Computed values

* ScRh<sub>2</sub>Ni (P4/mmm, #123), Pt substituting for Ni, 1/8 substitution: HISS density of states within about 0.4 eV of the Fermi level 0.611 states/eV per atom